DFT results

an isolated pair of neutral He and Kr atoms, lowest electronic state found, classical scattering by the repulsive part of the potential, by centre-of-mass energy by scalar-relativistic ωB97M-V (remark: the same calculation in r2SCAN missed its lab check on noble gases' repulsion below 80 eV) -> diffusion cross-section Q⁽¹⁾ at E = 100 eV 1.64 Å², diffusion cross-section Q⁽¹⁾ at E = 300 eV 0.764 Å², diffusion cross-section Q⁽¹⁾ at E = 1000 eV 0.277 Å², diffusion cross-section Q⁽¹⁾ at E = 3000 eV 0.0969 Å²